Formula & Case & Theory & Remark & Bond length of the newly formed H–Li bond in the product state [Å] \\
\hline
(100) surface of LiF & ligand transfer F* + SiH4 → H* + SiH3F, which hands H to a top Li atom (originally bonded to 5 F), surface unit cell of 1.18 nm² & r2SCAN+rVV10 & the product has a lower form & 1.78 \\